CuS (P42/mmc), +1.6% uniaxial strain along [100], other dimensions held
functional: PBEsol
⟨dNN⟩: 2.271 angstrom
minimum first-shell distance around S: 2.267 angstrom
maximum first-shell bond length around sulfur: 2.281 angstrom

rutile TiO2 (P42/mnm), +2% uniaxial strain along [100], other dimensions held
functional: PBEsol
⟨dNN⟩: 1.949 angstrom
minimum first-shell distance around O: 1.949 angstrom
maximum first-shell bond length around oxygen: 2.003 angstrom

Nb3S4Se4V (P-3m1), +2% biaxial strain in the (0001) plane, other dimensions held
functional: PBE+D3(BJ)
⟨dNN⟩: 2.504 angstrom
minimum first-shell distance around Se: 2.498 angstrom
maximum first-shell bond length around selenium: 2.602 angstrom

PbSnS2, sheet, +0.75% biaxial strain in its plane
functional: PBE
⟨dNN⟩: 2.637 angstrom
thickness between the outermost atoms: 2.809 angstrom
minimum first-shell distance around Sn: 2.607 angstrom
maximum first-shell bond length around tin: 2.772 angstrom

ordered Ni2Hf0.5Zr0.5Si2 (Cmmm), +1% uniaxial strain along [010], other dimensions held
functional: PBEsol
⟨dNN⟩: 2.377 angstrom
minimum first-shell distance around Zr: 2.875 angstrom
maximum first-shell bond length around zirconium: 3.060 angstrom

ordered LiTa0.5Nb0.5O3 (R-3), +2.4% biaxial strain in the (0001) plane, other dimensions held
functional: PBEsol
⟨dNN⟩: 2.013 angstrom
minimum first-shell distance around Nb: 1.994 angstrom
maximum first-shell bond length around niobium: 1.994 angstrom

AgNiPCl (R3m), on the lattice of AgNiPBr
functional: PBEsol
⟨dNN⟩: 2.379 angstrom
⟨d⟩ from the Cl site to its 6 NNs: 2.754 angstrom

AgClO4Pb4 (P4/n), -2.25% biaxial strain in the (001) plane, other dimensions held
functional: rev-vdW-DF2
⟨dNN⟩: 2.287 angstrom
minimum first-shell distance around Pb: 2.231 angstrom
maximum first-shell bond length around lead: 2.288 angstrom